Calculated properties

Calculations on MnCo2Ni5 in Cmmm with r²SCAN yield a density of states within about 0.2 eV of the Fermi level of 0.832 states/eV per atom, a spin polarisation near the Fermi level of -63.91 % and a largest spin moment on one atom of 3.407 μB. With PBEsol, we obtain for Ti4Mo in I4/m a density of states within about 0.2 eV of the Fermi level of 1.553 states/eV per atom. Calculations on Ir2InB in Cmcm (+1% uniaxial strain along [010]) with PBEsol (remark: doubtful: the average over energy may be far from the value at the Fermi level itself, and can even change the other way) yield a density of states within about 0.2 eV of the Fermi level of 0.313 states/eV per atom. With PBEsol, we obtain for Cu5SnGe in P4/mmm a density of states within about 0.2 eV of the Fermi level of 0.297 states/eV per atom. Calculations on Ta3PdNi2 in P4/mmm with SOGGA11 (remark: doubtful) yield a density of states within about 0.2 eV of the Fermi level of 0.998 states/eV per atom. Calculations on AgCuSe6 in C2/m ((100)-plane biaxial strain: -1%) with r2SCAN+rVV10 yield a density of states within about 0.2 eV of the Fermi level of 0.341 states/eV per atom, an energy relative to the unstrained cell of 0.857 meV/atom and a mean in-plane stress, positive in tension of -0.515 GPa. With SOGGA, we obtain for Sr2TiNbO6 in C2/m a density of states within about 0.2 eV of the Fermi level of 0.203 states/eV per atom. Calculations on trigonal BaSi2 (under uniaxial strain of -1% in the [1-100] direction) with PBEsol yield a density of states within about 0.2 eV of the Fermi level of 0.358 states/eV per atom, a mean Fermi velocity of 5.954 10⁵ m/s, an energy relative to the unstrained cell of 0.766 meV/atom and a uniaxial stress, positive in tension of -0.934 GPa. Calculations on VPt7 in Fm-3m with PBEsol+SOC yield a density of states within about 0.2 eV of the Fermi level of 1.365 states/eV per atom, a largest spin moment on one atom of 1.241 μB and a largest orbital moment on one atom, in size of 0.062 μB. With HSE06, we obtain for Ru3Ir2Ni2 in R-3m ((10-10)-plane biaxial strain: +1%) a density of states within about 0.2 eV of the Fermi level of 0.843 states/eV per atom. With r²SCAN, we obtain for V4Cr in R-3m (-3% axial strain along [0001] at fixed cross-section) a density of states within about 0.2 eV of the Fermi level of 1.355 states/eV per atom, an energy relative to the unstrained cell of 10.61 meV/atom and a uniaxial stress, positive in tension of -8.651 GPa. With r²SCAN, we obtain for VPdGa in P63/mmc (remark: not the ground state; doubtful) a density of states within about 0.2 eV of the Fermi level of 1.000 states/eV per atom. Calculations on Au2In2Bi in P3m1 (on the lattice of Au2In2Sb) with r²SCAN yield a density of states within about 0.2 eV of the Fermi level of 0.392 states/eV per atom. Calculations on Ag5Li3 in P4/mmm (+1% biaxial strain in the (110) plane, other dimensions held) with HSE06 yield a density of states within about 0.2 eV of the Fermi level of 0.283 states/eV per atom. With r2SCAN+SOC, we obtain for V2WSi6 in C222 a density of states within about 0.2 eV of the Fermi level of 0.420 states/eV per atom. Calculations on Zr4CrMn3 in P4/mmm with PBEsol (remark: doubtful) yield a density of states within about 0.2 eV of the Fermi level of 1.281 states/eV per atom, a spin polarisation near the Fermi level of -14.82 % and a largest spin moment on one atom of 1.860 μB. Calculations on Sr2RhZn in P21/m with r²SCAN yield a density of states within about 0.2 eV of the Fermi level of 0.417 states/eV per atom. With HSE06, we obtain for Ba2Ni2Sn in C2/c a density of states within about 0.2 eV of the Fermi level of 0.599 states/eV per atom. With MN12-SX, we obtain for ThSi2-type YSi2 in I41/amd ((110)-plane biaxial strain: +1%) a density of states within about 0.2 eV of the Fermi level of 0.312 states/eV per atom. Calculations on Nb3Si2 in P4/mbm ((100)-plane biaxial strain: +1.6%) with WC yield a density of states within about 0.2 eV of the Fermi level of 0.687 states/eV per atom. With HSE06, we obtain for YCoIn5 in P4/mmm (under uniaxial strain of +2.4% in the [001] direction) a density of states within about 0.2 eV of the Fermi level of 0.277 states/eV per atom. With mBEEF, we obtain for AgCuCd4 in C2/m (in the AgCuZn4 lattice) a density of states within about 0.2 eV of the Fermi level of 0.183 states/eV per atom. With LDA (VWN), we obtain for Fe3GaN in Cmcm (+1.5% biaxial strain in the (001) plane) a density of states within about 0.2 eV of the Fermi level of 0.921 states/eV per atom, a spin polarisation near the Fermi level of -53.77 % and a largest spin moment on one atom of 1.737 μB. With r²SCAN, we obtain for SnGe2SeTe2 in P-3m1 ((11-20)-plane biaxial strain: +2%) a density of states within about 0.2 eV of the Fermi level of 0.026 states/eV per atom, an energy relative to the unstrained cell of 6.860 meV/atom and a mean in-plane stress, positive in tension of 2.054 GPa.